reaction [Ru(HSO4)(H2O)5]⁺(aq) ⇌ [Ru(SO4)(H2O)5](aq) + H⁺(aq), ligand, in any protonation state: sulfate
functional: ωB97M-V/C-PCM//B3LYP-D4 with no outer waters and a literature proton hydration energy
remark: the same calculation in ωB97M-V/SMD missed its lab check; a structure keeps a stray imaginary mode
acid ionization constant (pK_a) at 25 °C: -5.6

metathesis reaction YCl3 + Zn(C2H5)2 → Y(C2H5)Cl2 + Zn(C2H5)Cl in the gas phase
functional: PBE0-D3(BJ)//ωB97X-D3(BJ)
remark: not checked against measurements
heat of reaction ΔH at 298 K: 59.2 kJ mol⁻¹

Ge4SeS3 (space group P-1), interstitial Ta, an ordered alloy
functional: G₀W₀@r²SCAN + r²SCAN+rVV10 relaxation energies
remark: a lower state may be missing; spin-orbit coupling matters here, and is left out; less sure for a partly filled d or f shell; a charge may not be stable; not converged with the cell's size; not checked against measurements
E(+/2+) - E_VBM: 0.86 eV
E(0/+) - E_VBM: 1.03 eV

bare RuAl(110), ordered monolayer of the thiol C11H22S (R-SH → RS* + ½ H2, R = undec-10-enyl), 5.32 molecules per nm², 2 per cell
functional: BEEF-vdW on rev-vdW-DF2 geometries
remark: not checked against measurements; r2SCAN+rVV10's magnetism here may be an artefact
energy change per molecule on reaction of the gas with the uncoated surface (negative if energy is released): -2.18 eV
work function of the surface without the monolayer: 4.91 eV

β-Ga2O3, Li at the Ga position, charge -1, spin 1/2, on the Ga site with 4 O at a mean 1.84 Å, about Cs symmetry, nucleus: Ga with 4 O at 1.78 to 1.88 Å, 3.48 Å from the atom with the most spin, mean of 2 alike
functional: DD-PBE0 on HSE06 geometries
remark: the sign means little, as η is near 1
nuclear quadrupole coupling constant (NQCC) of gallium-69: 23.4 MHz

the reaction TiBr* → Ti* + Br* on Al-terminated Al3Ti(110) precovered with 5.7 Al(CH3) per nm², 1.4 nm² cell
functional: r²SCAN+rVV10//rev-vdW-DF2
remark: the same calculation in rev-vdW-DF2 missed its lab check on clean surfaces' barriers; the layer has a lower arrangement that the search missed; the barrier may be too high, as the path starts above the reactants' lowest state; the saddle has no imaginary mode on a rigid slab; counts from the reactant's rearranged layer; the top may be too high, as its layer is in a higher form than the reactant's; the search may have missed a lower arrangement of the layer
ETS(covered) − ETS(clean), both relative to the gas phase: -0.16 eV

amorphous Sc2O3 network, one N2 molecule, lowest-energy interstitial site of one cell, centre 1.81 Å from the nearest pristine host atom, shortest contact with the host N···Sc 2.25 Å, static configuration
functional: r²SCAN+rVV10
remark: a learned potential made the glass; bonds of the glass change; for the intact gas, which may also react with the glass
harmonic wavenumber ν̃ of the highest-frequency guest mode in a rigid glass matrix: 2420 cm^-1
2nd highest harmonic eigenfrequency of the guest with the glass immobilised: 390 cm^-1
harmonic wavenumber ν̃ of the 3rd highest guest mode in a rigid glass matrix: 360 cm^-1
guest harm. vib. freq. (4th highest, glass fixed): 300 cm^-1
guest harm. vib. freq. (5th highest, glass fixed): 280 cm^-1
guest harm. vib. freq. (6th highest, glass fixed): 150 cm^-1

uncovered (100) face of copper, intact adsorbed PH3, adsorbate coverage of 0.99 per nm²
functional: r²SCAN on r²SCAN+rVV10 geometries
work function Φ of the adsorbate/substrate system: 3.93 eV

anatase TiO2 with 1 Lu for Ti and 1 Ta for Ti in 16 formula units, lowest arrangement found, stress-free
functional: DFT (LDA)
remark: the same calculation in r2SCAN+rVV10 missed its lab check; the rutile cell can't hold a distortion that may lower it; these methods wrongly put other TiO2 phases below rutile
E − E_rutile: -25.2 meV per formula unit

zircon-type HfSiO4, Si vacancy paired with Ti at the Hf position, charge -3, spin 1/2, about Cs symmetry, nucleus: O with 2 Hf at 1.92 to 1.97 Å, 2.6 Å from the atom with the most spin
functional: r²SCAN on HSE06 geometries
remark: in a test radical the isotropic part was over 25% off the all-electron value
a_iso(¹⁷O): -10.3 MHz
axial component of the ¹⁷O hyperfine tensor, (A∥ − A_iso)/2: -4.54 MHz

indium gallium oxide (amorphous, 3 In per 1 Ga), O atom (bonded to 3 In; 2.53 Å from the defect) at an O vacancy holding one H (charge +1; as H on metal; the missing O was bonded to 3 In and 1 Ga; nearest metals In at 2.1 Å, Ga at 2.2 Å, In at 2.2 Å, In at 2.5 Å and In at 3.4 Å)
functional: DFT (r2SCAN)
remark: such values missed their lab check; a learned potential made the glass
C_Q (e²qQ/h) of ¹⁷O: 5.80 MHz
quadrupolar asymmetry parameter ηQ: 0.38

O interstitial near the amorphous HfO2/amorphous In3GaZn2O8 interface, z = 5.4 Å into a-In3GaZn2O8 (z = 0 at interface 2), nearest bonded atoms 2 O at q = +2, 2 In and 1 Zn at q = -2
functional: HISS
remark: one site in one model; shallow levels aren't counted; includes a wider rearrangement of the stack; the defect moves or rebonds away from this site; its depth differs with its charge
equilibrium charge state for EF = E_VBM of a-In3GaZn2O8: 2 e
stable charge state with the Fermi level at the conduction band minimum of a-In3GaZn2O8: -2 e

reaction MoO2(acac)2* → MoO2(CH3C(O)CHC(CH2)O)(acac)* + H* on Mo(321) precovered with 7.8 O per nm², 1.67 nm² cell, acac: acetylacetonate
functional: harmonic transition-state theory on r²SCAN+rVV10//rev-vdW-DF2
remark: the same calculation in rev-vdW-DF2 missed its lab check on clean surfaces' barriers; may be too fast, as any rise to the separated fragments isn't counted
log10 of the forward rate coefficient in s⁻¹ at 200 °C: 7.0
log10 of the forward rate coefficient in s⁻¹ at 300 °C: 7.7
log10 of the forward rate coefficient in s⁻¹ at 400 °C: 8.2
base-10 logarithm of the reaction probability per incident gas molecule at 300 °C, if not blocked by the layer: 0.0

Re (space group P63/mmc), freestanding 1.12-nm-thick (0001)-oriented thin film, 5-atomic-layer film with current flowing along [1-100] at 300 K
functional: DFT (r2SCAN)
remark: not checked against measurements
ballistic conductance per unit width: 18.3 G₀/nm
ballistic conductance per unit cross-sectional area: 1.27 ×10¹⁵ S/m²
ballistic conductance per unit area relative to bulk: 1.14
ratio of electrical conductivity to that of the bulk for a common constant relaxation time: 1.28

a-InGaZnO (In:Ga:Zn = 4:1:1), In atom (bonded to 6 O; 2.98 Å from the defect) at interstitial H (charge +1; as a hydroxyl; nearest metals In at 2.5 Å, In at 2.5 Å, In at 2.8 Å, In at 3.0 Å and In at 3.3 Å)
functional: DFT (r2SCAN)
remark: not checked against measurements; a learned potential made the glass; without the cell's charged background, about 0.2 eV higher per unit of positive charge; with the core hole its sign may differ
initial-state In 1s core-level shift (CLS) from the mean In binding energy in the defect-free film: -0.65 eV
initial-state chemical shift of the In 1s XPS binding energy from the same atom's defect-free value: 0.00 eV

4H-SiC (space group P63mc), Al on Si's site next to Be on Si's site, 4H polytype, charge 0, spin 1/2, on the hexagonal site of Si and the quasi-cubic site of Si, about Cs symmetry, nucleus: Si with 4 C at 1.87 to 1.90 Å, 1.87 Å from the atom with the most spin, mean of 2 alike, the lower in isotropic coupling's size of 2 such
functional: hybrid DFT (HSE06)
remark: the ground state is unsure; may be spin-contaminated
atomic spin population (Voronoi partitioning): 0.007 electrons
s-orbital spin population in the atom's PAW sphere: -0.002 electrons
Np↑ − Np↓ in the atom's PAW sphere: -0.002 electrons
d contribution to the site's PAW-sphere spin magnetisation: 0.009 electrons